Simulation summary

formula & system & method & isotropic ¹⁷O hyperfine coupling a [MHz] & axial ¹⁷O hyperfine coupling b (A∥ = a + 2b) [MHz] & quadrupole coupling eQVzz/h of ¹⁷O [MHz] & field-gradient asymmetry η & net spin on the atom (in its Voronoi cell) [electrons] & net p spin on the atom (in its PAW sphere) [electrons] \\
\hline
monoclinic HfO$_{2}$ & Zr$_{\mathrm{Hf}}$–Zr$_{\mathrm{Hf}}$, charge -1, spin 1/2, about C1 symmetry, nucleus: O with 2 Hf at 2.00 to 2.10 Å and 1 Zr at 2.09 Å, 2.09 Å from the atom with the most spin & HSE06 hybrid DFT & -1.74 & -3.58 & 1.09 & 0.36 & 0.054 & 0.011 \\